First-principles data

Within r2SCAN, Al2MgSeS3 (Cm, #8) is found to have an electron effective mass m* of 0.40 m_0.